Relaxed structures from a DFT study of these cases:
- an N vacancy with added H near the interface of SiO2 on the polar faces of GaN
- an N vacancy near the interface of SiO2 on the polar faces of GaN

They can include metastable forms and reference structures, such as a clean host or a free molecule. Learned potentials proposed many of the starting structures, and made any amorphous part.

A periodic cell (Ga79H7N74O73Si33, charge +3, net moment 1 μB), relaxed in r2SCAN:
266
Lattice="11.4786 0 0 -0.4415 11.4701 0 0.483 -0.349 25.1699" pbc="T T T"
N 2.333 8.883 0.41
N 8.505 7.262 0.532
N 4.624 11.166 0.582
N 9.424 4.238 0.71
N 3.276 5.774 0.725
N 0.162 6.512 0.713
N 5.44 8.072 0.674
N 1.91 0.494 0.843
N 1.052 3.508 0.848
N 6.317 5.002 0.785
N 10.738 9.605 0.834
N 7.748 10.408 0.844
N 10.34 1.229 0.898
N 7.23 1.993 0.865
N 4.15 2.773 0.905
Ga 4.095 9.406 1.204
Ga 3.746 0.936 1.318
Ga 8.096 5.501 1.325
Ga 1.917 7.104 1.253
Ga 10.309 7.778 1.257
Ga 7.232 8.609 1.332
Ga 1.061 10.123 1.317
Ga 6.788 0.179 1.365
Ga 9.013 2.48 1.43
Ga 2.801 4.033 1.438
Ga 11.172 4.778 1.371
Ga 5.025 6.289 1.411
Ga 0.589 1.747 1.49
Ga 5.917 3.259 1.471
Ga 9.485 10.935 1.49
N 1.942 7.096 3.238
N 4.131 9.373 3.206
N 6.788 0.185 3.328
N 3.721 0.951 3.303
N 11.192 4.772 3.329
N 8.111 5.553 3.293
N 5.025 6.319 3.335
N 10.296 7.826 3.252
N 7.228 8.59 3.287
N 1.067 10.12 3.279
N 0.621 1.732 3.412
N 8.991 2.493 3.384
N 5.912 3.256 3.397
N 2.812 4.03 3.368
N 9.455 10.9 3.416
Ga 1.957 0.436 3.939
Ga 3.252 5.827 3.949
Ga 0.17 6.572 3.891
Ga 8.553 7.324 3.942
Ga 5.45 8.115 3.923
Ga 2.393 8.862 3.919
Ga 10.784 9.6 3.931
Ga 4.582 11.138 3.938
Ga 10.328 1.226 4.011
Ga 7.227 1.963 3.992
Ga 4.136 2.734 3.978
Ga 1.045 3.522 3.996
Ga 9.427 4.284 3.969
Ga 6.353 5.049 3.976
Ga 7.67 10.381 3.953
N 1.948 0.447 5.898
N 7.222 1.973 5.939
N 4.138 2.752 5.934
N 1.046 3.519 5.938
N 9.422 4.288 5.928
N 6.345 5.056 5.934
N 3.274 5.827 5.9
N 0.18 6.572 5.87
N 8.553 7.333 5.931
N 5.467 8.106 5.901
N 2.401 8.869 5.886
N 10.794 9.626 5.893
N 7.675 10.384 5.917
N 4.591 11.141 5.912
N 10.333 1.224 5.963
Ga 3.706 0.955 6.524
Ga 0.64 1.722 6.548
Ga 8.985 2.494 6.542
Ga 2.813 4.051 6.53
Ga 11.197 4.793 6.529
Ga 1.946 7.089 6.518
Ga 10.349 7.853 6.485
Ga 7.217 8.62 6.533
Ga 1.082 10.142 6.525
Ga 9.451 10.89 6.521
Ga 6.796 0.189 6.556
Ga 5.909 3.266 6.553
Ga 8.097 5.539 6.555
Ga 5.026 6.331 6.572
Ga 4.153 9.368 6.567
N 6.817 0.186 8.525
N 3.712 0.969 8.482
N 0.657 1.72 8.531
N 8.971 2.493 8.488
N 5.914 3.285 8.513
N 2.799 4.077 8.473
N 11.18 4.784 8.486
N 1.946 7.092 8.463
N 10.343 7.878 8.474
N 1.096 10.155 8.493
N 9.461 10.892 8.476
N 8.088 5.545 8.581
N 5.04 6.336 8.553
N 7.241 8.613 8.552
N 4.178 9.361 8.555
Ga 8.588 7.339 8.896
Ga 10.319 1.227 9.04
Ga 7.212 1.988 9.143
Ga 4.114 2.788 9.05
Ga 1.059 3.54 9.098
Ga 9.432 4.244 9.14
Ga 0.188 6.58 9.069
Ga 2.376 8.847 9.133
Ga 10.814 9.663 9.102
Ga 4.595 11.185 9.105
Ga 1.991 0.441 9.161
Ga 6.296 5.041 9.243
Ga 3.257 5.837 9.184
Ga 5.501 8.083 9.229
Ga 7.722 10.399 9.175
N 4.052 2.823 10.938
N 10.332 1.246 10.965
N 0.137 6.55 10.955
N 7.174 1.997 11.118
N 1.036 3.499 11.112
N 9.413 4.187 11.095
N 3.238 5.852 11.109
N 2.379 8.841 11.089
N 10.914 9.797 11.052
N 7.775 10.422 11.121
N 4.566 11.212 11.077
N 2.024 0.469 11.275
N 6.223 5.014 11.275
N 5.503 8.117 11.274
H 10.699 8.862 11.388
Ga 0.601 1.694 11.469
Ga 4.113 9.418 11.487
Ga 11.215 4.755 11.624
Ga 6.795 0.228 11.745
Ga 3.81 1.112 11.735
Ga 5.75 3.147 11.743
Ga 9.536 10.969 11.73
Ga 8.977 2.388 11.752
Ga 2.811 4.075 11.786
Ga 9.947 6.991 11.83
Ga 1.859 7.06 11.831
Ga 7.986 5.236 11.883
Ga 1.162 10.132 11.915
Ga 4.9 6.337 12.018
Ga 6.965 9.005 12.165
O 4.953 1.966 13.186
O 10.68 5.738 13.177
O 6.11 10.65 13.243
H 2.792 3.937 13.302
H 1.682 6.89 13.329
O 10.655 -0.094 13.377
O 8.814 1.795 13.456
O 8.192 5.103 13.639
O 1.369 9.634 13.621
O 4.758 6.402 13.828
O 7.556 8.731 13.859
Si 9.657 0.735 14.364
Si 9.611 5.356 14.372
Si 6.98 10.104 14.567
Si 4.951 2.329 14.817
O 6.046 3.534 14.91
Si 2.251 9.407 14.945
O 3.4 10.573 14.922
O 3.035 7.99 15.01
O 8.148 11.136 14.979
O 10.082 4.026 15.084
Si 3.855 6.599 15.173
O 3.487 2.793 15.306
O 2.78 5.358 15.289
O 9.606 6.661 15.318
O 10.519 1.489 15.504
O 5.429 1.036 15.649
O 0.958 3.318 15.722
O 5.867 10 15.724
Si 2.462 3.899 15.933
Si 10.878 2.984 16.027
Si 4.577 10.962 15.971
O 7.334 5.726 16.054
Si 6.747 4.201 16.225
O 1.355 9.558 16.258
Si 8.476 6.833 16.466
O 4.72 6.671 16.577
O 8.101 8.411 16.631
O 7.876 3.184 16.759
O 10.332 9.844 16.87
O 5.577 4.333 17.338
O 2.626 4.03 17.51
Si 0.341 9.566 17.488
Si 8.868 9.561 17.511
O 4.053 10.771 17.475
O 10.334 3.141 17.556
O 7.893 10.837 17.714
Si 5.224 5.826 17.899
O 9.069 6.393 17.902
Si 8.786 3.069 18.111
O 0.41 8.144 18.275
O 0.772 10.758 18.509
O 6.565 6.311 18.722
O 8.492 1.691 18.88
Si 2.664 4.825 18.903
Si 4.705 -0.159 18.99
Si 7.84 0.223 19.018
O 4.018 5.719 18.964
O 9.223 9.086 19.021
O 6.244 0.295 19.124
O 8.349 4.261 19.129
O 1.393 5.799 19.099
Si 8.105 5.867 19.102
O 3.796 1.174 19.189
Si 0.92 7.278 19.546
Si 1.006 -0.197 20.035
O 2.693 3.633 19.976
O 3.872 10.111 20.025
O 1.429 1.353 20.228
Si 2.891 2.059 20.207
O 2.196 8.023 20.213
Si 9.262 10.02 20.355
O 7.938 10.94 20.359
O 10.501 11.051 20.435
O 8.568 6.511 20.509
O 11.19 7.1 20.63
Si 2.731 9.374 20.919
O 1.494 10.414 21.048
Si 9.74 7.314 21.291
O 9.384 8.885 21.485
O 3.696 2.057 21.613
O 5.488 0.104 22.273
O 3.189 8.983 22.448
Si 4.666 1.411 22.67
O 9.716 6.773 22.854
O 5.884 2.315 23.322
O 5.697 8.979 23.369
O 11.159 4.548 23.536
O 1.147 7.615 23.493
O 5.006 4.362 23.594
O 8.486 4.498 23.596
O 2.399 4.99 23.575
O 1.129 1.218 23.729
O 9.763 2.243 23.658
O 7.017 6.548 23.683
O 4.382 6.831 23.736
O 7.797 -0.219 23.804
Si 2.257 8.721 23.765
Ga 5.616 10.72 23.775
O 9.924 10.658 23.813
O 3.71 0.893 23.9
Ga 0.828 5.874 23.917
O 8.266 8.65 23.85
O 1.541 10.184 23.894
Ga 6.753 4.521 24.014
Si 8.605 7.089 23.969
Ga 10.862 0.906 24.087
Si 9.865 3.785 24.058
Si 3.833 5.346 24.112
Si 5.761 7.599 24.083
Si 8.458 10.195 24.241
Si 2.273 0.255 24.258
H 7.739 1.612 25.01
H 1.538 3.114 24.993
H 11.169 9.378 24.987
H 4.694 2.468 25.059

A periodic cell (Ga79H7N74O73Si33, charge +4), relaxed in r2SCAN:
266
Lattice="11.4786 0 0 -0.4415 11.4701 0 0.483 -0.349 25.1699" pbc="T T T"
N 2.312 8.891 0.417
N 8.468 7.252 0.515
N 4.607 11.164 0.593
N 9.392 4.233 0.699
N 6.264 4.941 0.737
N 3.239 5.782 0.71
N 0.126 6.525 0.706
N 5.421 8.064 0.673
N 1.904 0.51 0.842
N 1.025 3.52 0.844
N 10.722 9.61 0.823
N 7.734 10.403 0.842
N 10.328 1.234 0.896
N 7.209 1.978 0.879
N 4.122 2.774 0.945
Ga 1.886 7.111 1.241
Ga 10.264 7.783 1.237
Ga 4.081 9.397 1.195
Ga 3.733 0.933 1.332
Ga 11.135 4.788 1.347
Ga 8.032 5.487 1.265
Ga 7.21 8.599 1.313
Ga 1.042 10.138 1.302
Ga 6.773 0.165 1.368
Ga 8.991 2.482 1.416
Ga 2.774 4.048 1.429
Ga 5.009 6.264 1.361
Ga 0.576 1.756 1.48
Ga 5.893 3.241 1.501
Ga 9.467 10.939 1.479
N 1.922 7.094 3.234
N 10.274 7.825 3.243
N 4.114 9.367 3.207
N 6.773 0.174 3.334
N 3.707 0.943 3.319
N 11.171 4.771 3.317
N 8.082 5.544 3.264
N 5.01 6.307 3.308
N 7.211 8.584 3.279
N 1.049 10.12 3.271
N 0.606 1.732 3.41
N 8.974 2.486 3.377
N 5.896 3.243 3.422
N 2.792 4.029 3.368
N 9.44 10.898 3.409
Ga 1.941 0.431 3.941
Ga 3.24 5.825 3.938
Ga 0.15 6.57 3.88
Ga 8.532 7.31 3.925
Ga 5.435 8.1 3.908
Ga 2.377 8.859 3.912
Ga 10.769 9.594 3.923
Ga 7.658 10.367 3.949
Ga 4.569 11.126 3.945
Ga 10.314 1.221 4.006
Ga 7.216 1.948 3.998
Ga 4.114 2.728 3.986
Ga 1.025 3.524 3.99
Ga 9.403 4.282 3.951
Ga 6.335 5.044 3.97
N 1.936 0.441 5.899
N 7.211 1.963 5.943
N 4.123 2.745 5.942
N 1.034 3.514 5.935
N 9.408 4.282 5.917
N 6.331 5.05 5.931
N 3.263 5.821 5.896
N 0.167 6.565 5.864
N 8.54 7.323 5.92
N 5.454 8.096 5.894
N 2.388 8.864 5.882
N 10.782 9.618 5.887
N 7.664 10.375 5.914
N 4.58 11.133 5.918
N 10.321 1.218 5.958
Ga 3.692 0.947 6.531
Ga 0.627 1.717 6.548
Ga 8.974 2.49 6.54
Ga 2.799 4.048 6.532
Ga 11.18 4.788 6.523
Ga 1.932 7.085 6.51
Ga 10.332 7.847 6.478
Ga 7.204 8.61 6.529
Ga 1.066 10.137 6.526
Ga 9.439 10.883 6.52
Ga 6.786 0.179 6.562
Ga 5.897 3.261 6.554
Ga 8.084 5.534 6.553
Ga 5.013 6.326 6.573
Ga 4.141 9.359 6.567
N 6.81 0.176 8.528
N 3.704 0.96 8.487
N 0.651 1.712 8.527
N 8.964 2.486 8.483
N 5.907 3.275 8.513
N 2.79 4.069 8.478
N 11.174 4.774 8.484
N 1.94 7.084 8.46
N 10.335 7.869 8.469
N 7.234 8.604 8.549
N 1.087 10.148 8.493
N 9.455 10.883 8.474
N 8.081 5.537 8.577
N 5.031 6.327 8.558
N 4.17 9.353 8.555
Ga 8.58 7.331 8.9
Ga 10.312 1.219 9.038
Ga 7.207 1.978 9.146
Ga 4.108 2.778 9.054
Ga 1.05 3.526 9.104
Ga 9.423 4.236 9.14
Ga 0.18 6.572 9.06
Ga 2.369 8.844 9.131
Ga 10.806 9.654 9.104
Ga 4.59 11.177 9.114
Ga 1.983 0.434 9.169
Ga 6.292 5.03 9.244
Ga 3.248 5.83 9.18
Ga 5.496 8.077 9.233
Ga 7.716 10.39 9.179
N 4.05 2.813 10.942
N 0.144 6.536 10.949
N 10.325 1.243 10.956
N 7.171 1.989 11.118
N 1.034 3.482 11.121
N 9.411 4.181 11.094
N 3.237 5.84 11.117
N 2.373 8.835 11.089
N 10.909 9.791 11.055
N 7.775 10.415 11.124
N 4.564 11.203 11.086
N 2.02 0.462 11.277
N 6.222 5.004 11.274
N 5.499 8.11 11.276
H 10.678 8.861 11.398
Ga 0.589 1.674 11.494
Ga 4.109 9.411 11.497
Ga 11.213 4.741 11.627
Ga 3.808 1.102 11.744
Ga 9.533 10.97 11.73
Ga 6.795 0.222 11.757
Ga 8.974 2.38 11.753
Ga 5.75 3.136 11.751
Ga 2.808 4.059 11.783
Ga 9.948 6.983 11.828
Ga 1.855 7.06 11.805
Ga 7.983 5.22 11.889
Ga 1.155 10.13 11.923
Ga 4.911 6.33 12.016
Ga 6.959 9.002 12.174
O 4.964 1.963 13.187
O 10.692 5.738 13.171
H 2.798 3.939 13.306
H 1.7 6.895 13.322
O 6.124 10.633 13.251
O 10.695 -0.056 13.355
O 8.816 1.788 13.456
O 8.206 5.107 13.64
O 1.389 9.644 13.63
O 4.776 6.384 13.825
O 7.563 8.709 13.86
Si 9.679 0.738 14.361
Si 9.627 5.357 14.374
Si 7.005 10.088 14.576
Si 4.974 2.329 14.821
O 6.063 3.541 14.904
O 3.436 10.561 14.929
O 3.037 7.973 14.968
Si 2.276 9.41 14.951
O 8.19 11.112 14.957
O 10.107 4.023 15.071
Si 3.866 6.59 15.162
O 3.505 2.789 15.302
O 2.789 5.346 15.269
O 9.627 6.665 15.312
O 10.529 1.491 15.506
O 5.456 1.036 15.647
O 0.974 3.308 15.725
O 5.9 10.004 15.741
Si 2.476 3.887 15.932
Si 10.891 2.986 16.03
O 7.343 5.751 16.043
Si 4.606 10.965 15.984
Si 6.766 4.221 16.217
O 1.405 9.544 16.28
Si 8.496 6.851 16.459
O 4.718 6.677 16.569
O 8.149 8.436 16.623
O 7.898 3.211 16.753
O 10.39 9.862 16.878
O 5.59 4.348 17.325
O 2.65 4.047 17.503
Si 0.391 9.589 17.515
Si 8.922 9.579 17.512
O 4.075 10.787 17.487
O 10.349 3.156 17.555
O 7.953 10.86 17.71
Si 5.239 5.836 17.896
O 9.085 6.405 17.893
Si 8.8 3.089 18.112
O 0.45 8.174 18.317
O 0.827 10.799 18.517
O 6.578 6.33 18.709
O 8.504 1.713 18.88
Si 2.682 4.827 18.907
Si 4.75 -0.169 19.01
Si 7.888 0.23 19.021
O 4.031 5.731 18.957
O 9.275 9.105 19.023
O 6.294 0.26 19.131
O 8.362 4.282 19.128
O 1.403 5.79 19.1
Si 8.119 5.887 19.097
O 3.869 1.174 19.241
Si 0.946 7.27 19.568
O 2.729 3.628 19.969
O 3.906 10.087 20.026
Si 1.069 -0.187 20.059
O 2.245 7.979 20.23
O 1.546 1.336 20.34
Si 2.996 2.074 20.273
Si 9.323 10.039 20.359
O 7.999 10.96 20.363
O 10.555 11.082 20.438
O 8.582 6.547 20.492
O 11.217 7.083 20.652
Si 2.769 9.344 20.918
O 1.513 10.356 21.045
Si 9.758 7.322 21.294
O 9.446 8.902 21.487
O 3.869 2.176 21.638
O 5.461 0.135 22.3
O 3.213 8.963 22.452
Si 4.79 1.523 22.753
O 9.688 6.76 22.849
O 5.702 8.998 23.387
O 5.986 2.343 23.511
O 4.935 4.499 23.489
O 11.101 4.576 23.537
O 1.107 7.674 23.507
O 9.752 2.242 23.645
O 8.399 4.461 23.616
O 2.332 5.061 23.563
O 1.135 1.243 23.738
O 6.983 6.575 23.655
O 7.795 -0.207 23.808
O 4.306 6.919 23.768
Si 2.265 8.738 23.761
O 8.287 8.662 23.838
Ga 5.612 10.735 23.775
O 9.925 10.673 23.824
O 3.73 0.996 23.918
Ga 6.647 4.133 23.945
Ga 0.757 5.924 23.893
Si 8.544 7.079 23.937
O 1.608 10.229 23.88
Si 9.811 3.79 24.035
Ga 10.867 0.92 24.069
Si 3.774 5.412 24.084
Si 5.751 7.595 24.066
Si 2.309 0.304 24.247
Si 8.455 10.199 24.233
H 7.691 1.592 25.023
H 1.513 3.126 24.988
H 11.149 9.382 24.975
H 4.678 2.456 25.099

A periodic cell (Ga79H7N74O73Si33), relaxed in r2SCAN:
266
Lattice="11.4786 0 0 -0.4415 11.4701 0 0.483 -0.349 25.1699" pbc="T T T"
N 2.288 8.873 0.427
N 8.447 7.229 0.503
N 4.583 11.137 0.59
N 9.367 4.209 0.693
N 6.236 4.909 0.735
N 3.208 5.761 0.711
N 0.102 6.506 0.708
N 5.399 8.036 0.679
N 1.877 0.488 0.838
N 0.997 3.498 0.84
N 10.698 9.59 0.816
N 7.711 10.375 0.827
N 10.301 1.213 0.898
N 7.184 1.951 0.885
N 4.097 2.752 0.954
Ga 10.241 7.763 1.245
Ga 4.06 9.373 1.207
Ga 3.709 0.911 1.334
Ga 8.001 5.459 1.259
Ga 1.864 7.088 1.256
Ga 7.186 8.572 1.316
Ga 1.017 10.117 1.31
Ga 6.748 0.137 1.369
Ga 8.964 2.458 1.426
Ga 2.749 4.025 1.431
Ga 11.107 4.767 1.355
Ga 4.984 6.228 1.365
Ga 0.552 1.733 1.487
Ga 5.868 3.214 1.514
Ga 9.442 10.913 1.483
N 8.046 5.527 3.25
N 1.882 7.075 3.239
N 10.237 7.806 3.235
N 4.079 9.345 3.21
N 6.741 0.149 3.33
N 3.67 0.922 3.315
N 11.132 4.756 3.313
N 4.971 6.285 3.308
N 7.176 8.565 3.269
N 1.009 10.099 3.273
N 0.572 1.712 3.407
N 8.938 2.471 3.378
N 5.857 3.222 3.428
N 2.753 4.01 3.364
N 9.404 10.874 3.407
Ga 1.903 0.409 3.945
Ga 3.199 5.805 3.944
Ga 0.104 6.556 3.899
Ga 8.495 7.292 3.928
Ga 5.402 8.079 3.915
Ga 2.336 8.841 3.922
Ga 10.729 9.568 3.939
Ga 4.532 11.108 3.945
Ga 10.276 1.202 4.005
Ga 7.178 1.929 3.996
Ga 4.072 2.71 3.989
Ga 0.984 3.509 3.99
Ga 9.363 4.274 3.959
Ga 6.304 5.028 3.974
Ga 7.621 10.343 3.959
N 1.89 0.416 5.896
N 10.275 1.198 5.949
N 7.164 1.944 5.933
N 4.071 2.726 5.939
N 0.983 3.501 5.923
N 9.362 4.283 5.913
N 6.295 5.036 5.924
N 3.209 5.802 5.894
N 0.109 6.56 5.873
N 8.494 7.309 5.892
N 5.418 8.078 5.891
N 2.341 8.848 5.886
N 10.736 9.584 5.895
N 7.621 10.349 5.916
N 4.536 11.118 5.911
Ga 3.645 0.925 6.538
Ga 0.585 1.703 6.54
Ga 8.93 2.486 6.521
Ga 5.852 3.247 6.545
Ga 2.743 4.027 6.54
Ga 11.139 4.777 6.537
Ga 1.878 7.066 6.522
Ga 10.252 7.819 6.546
Ga 1.014 10.114 6.545
Ga 9.401 10.856 6.521
Ga 6.746 0.158 6.556
Ga 8.044 5.549 6.591
Ga 4.968 6.301 6.565
Ga 7.181 8.571 6.567
Ga 4.101 9.339 6.559
N 8.915 2.49 8.447
N 6.761 0.167 8.518
N 3.647 0.936 8.49
N 0.602 1.696 8.493
N 5.848 3.26 8.495
N 2.721 4.042 8.477
N 11.139 4.77 8.485
N 4.97 6.297 8.534
N 1.881 7.07 8.463
N 10.233 7.837 8.509
N 7.189 8.579 8.541
N 4.118 9.341 8.536
N 1.029 10.132 8.509
N 9.419 10.858 8.464
N 8.026 5.549 8.562
Ga 10.264 1.214 8.991
Ga 4.051 2.763 9.048
Ga 7.165 1.978 9.123
Ga 9.373 4.252 9.114
Ga 0.108 6.571 9.09
Ga 2.322 8.827 9.131
Ga 10.751 9.606 9.148
Ga 7.672 10.368 9.146
Ga 4.54 11.159 9.111
Ga 1.91 0.431 9.196
Ga 0.977 3.491 9.15
Ga 6.258 5.016 9.228
Ga 3.189 5.802 9.175
Ga 5.445 8.052 9.189
Ga 8.494 7.314 9.288
N 10.233 1.245 10.871
N 4.004 2.803 10.931
N 9.361 4.234 11.042
N 0.098 6.596 10.988
N 7.133 1.981 11.079
N 0.922 3.452 11.128
N 3.187 5.803 11.101
N 2.362 8.829 11.079
N 10.834 9.635 11.11
N 7.753 10.382 11.103
N 4.537 11.178 11.095
N 5.465 8.066 11.214
N 1.951 0.46 11.262
N 6.221 4.994 11.261
Ga 4.113 9.373 11.473
Ga 0.452 1.624 11.648
Ga 9.553 10.967 11.64
Ga 6.797 0.185 11.694
Ga 3.76 1.092 11.729
Ga 8.927 2.444 11.675
Ga 5.723 3.141 11.724
Ga 11.125 4.817 11.655
Ga 8.035 5.45 11.737
Ga 2.703 4.02 11.774
Ga 1.861 7.038 11.82
Ga 10.433 7.875 11.818
Ga 7.233 8.648 11.854
Ga 1.114 10.107 11.887
Ga 4.884 6.285 11.959
O 10.963 0.304 13.154
O 4.872 2.048 13.19
H 9.785 7.892 13.195
H 2.711 3.932 13.294
H 1.68 7.01 13.327
O 6.635 -0.138 13.432
O 8.965 1.976 13.431
O 11.131 5.266 13.399
O 8.442 5.462 13.466
O 7.297 8.915 13.648
O 1.454 9.756 13.631
O 4.781 6.318 13.78
Si 9.838 0.885 14.242
Si 9.825 5.37 14.31
Si 7.045 10.351 14.38
O 8.495 11.07 14.697
Si 4.934 2.42 14.801
O 6.096 3.578 14.867
O 3.182 8.065 14.884
Si 2.377 9.47 14.911
O 3.532 10.624 14.916
Si 3.917 6.64 15.113
O 3.469 2.925 15.274
O 9.833 4.064 15.257
O 2.77 5.484 15.323
O 9.829 6.661 15.318
O 10.61 1.563 15.487
O 5.369 1.186 15.738
O 0.891 3.509 15.72
O 6.085 10.241 15.696
Si 2.43 4.009 15.906
Si 10.834 3.081 16.039
O 7.479 5.71 16.001
Si 4.704 11.061 15.958
Si 6.822 4.215 16.184
O 1.531 9.524 16.273
Si 8.651 6.8 16.411
O 4.801 6.742 16.51
O 8.278 8.385 16.595
O 7.838 3.129 16.81
O 10.506 9.838 16.854
O 5.626 4.399 17.268
O 2.636 4.05 17.486
Si 9.03 9.546 17.464
Si 0.504 9.559 17.493
O 4.177 10.76 17.456
O 10.337 3.128 17.601
O 8.087 10.852 17.675
Si 5.284 5.886 17.826
O 9.166 6.351 17.881
Si 8.785 3.064 18.132
O 0.537 8.144 18.306
O 0.935 10.771 18.5
O 6.626 6.364 18.654
O 8.525 1.689 18.921
Si 2.751 4.817 18.884
O 4.071 5.767 18.886
Si 4.828 -0.239 18.994
Si 7.972 0.179 18.997
O 9.374 9.082 18.986
O 6.382 0.153 19.122
O 8.342 4.272 19.135
O 1.46 5.755 19.143
Si 8.149 5.886 19.059
O 3.976 1.118 19.26
Si 0.991 7.239 19.576
O 2.88 3.612 19.933
Si 1.169 -0.186 20.032
O 3.962 10 19.983
O 1.639 1.343 20.291
Si 3.111 2.058 20.27
O 2.265 7.96 20.261
Si 9.427 10.011 20.324
O 8.095 10.915 20.335
O 10.65 11.066 20.395
O 8.598 6.557 20.455
O 11.237 7.037 20.631
Si 2.827 9.321 20.932
O 1.605 10.375 21.037
Si 9.782 7.293 21.283
O 9.536 8.886 21.461
O 3.953 2.177 21.644
O 5.339 0.034 22.318
O 3.23 8.924 22.463
Si 4.828 1.476 22.787
O 9.661 6.724 22.824
O 5.732 8.966 23.393
O 4.904 4.468 23.506
O 11.064 4.584 23.536
O 1.097 7.666 23.506
O 6.044 2.242 23.55
O 9.764 2.235 23.614
O 8.353 4.417 23.623
O 2.316 5.063 23.552
O 6.972 6.573 23.648
O 1.114 1.208 23.721
O 7.784 -0.237 23.788
O 4.277 6.916 23.79
O 8.332 8.646 23.803
Si 2.271 8.715 23.772
Ga 5.597 10.706 23.764
O 9.911 10.665 23.808
O 3.695 1.046 23.938
Ga 0.746 5.912 23.915
Si 8.527 7.06 23.929
O 1.634 10.218 23.861
Si 9.782 3.776 24.037
Ga 6.594 4.01 23.952
Ga 10.85 0.906 24.092
Si 3.767 5.394 24.083
Si 5.732 7.568 24.077
Si 2.305 0.296 24.246
Si 8.444 10.18 24.224
H 7.64 1.571 25.028
H 1.49 3.101 24.986
H 11.127 9.361 24.969
H 4.654 2.432 25.108
